Task: estimate the DFT (r2SCAN) result for LaO(NO3) (R32).
Answer: bulk modulus B 81 GPa

Q: What does DFT (r2SCAN) give for Lu8Zr7N6 (P-31m)?
A: The bulk modulus B is 112 GPa.